When Zr5AsPTe4 in #160 is calculated with LDA, the average DOS within approximately ±0.4 eV of the Fermi level is 0.334 states/eV per atom. When RbCdBr3 in #221 is calculated with r2SCAN, the volume is 33.5 Å^3/atom. We ran SevenNet-l3i5+D3(BJ) (machine-learned potential) on Mg4ZnO5 in #166 (-3% biaxial strain in the (10-10) plane) and found that its strain energy per atom is 18.89 meV per atom and its mean biaxial stress (tension positive) is -11.37 GPa. When SnP in I4mm (-2% biaxial strain in the (001) plane) is calculated with PBE (remark: without LO-TO splitting), the maximum zone-center phonon frequency (no LO-TO splitting) is 243 cm^-1.